1. OH/H-terminated Si(100)-(2×1) (one of each per dimer, all OH on the same side of the dimer row), reaction O-H* + Ti(NMe2)4 → O-Ti(NMe2)3* + HNMe2 (first ligand exchange), A_cell = 1.18 nm²: HSE06-D3(BJ)//r²SCAN+rVV10 (remark: not checked against measurements) binding energy of the reactant to the surface (negative if bound) -0.94 eV, E(separated products) − E(separated reactants) -1.54 eV, energy of the separated products relative to the separated reactants for the best site identified -1.65 eV, relative energy of the adsorbed product state before desorption (separated reactants = 0) -2.03 eV, gaseous product desorption energy 0.49 eV
2. α-cristobalite SiO2(101) slab with 4.9 single Si–OH groups per square nanometer of surface, reaction O-InMe2* + OH → O-InMe(OH)* + Me (ligand's substitution by a radical; following O-H* + InMe3 → O-InMe2* + CH4; the grafted In is bonded to one O and one OH of the surface), A_cell = 1.63 nm²: RPBE//r²SCAN+rVV10 (remark: not checked against measurements; an electron probably moves, or a bond changes, on adsorption; the surface has already gained unpaired spins) binding energy of the reactant to the surface (negative if bound) -1.42 eV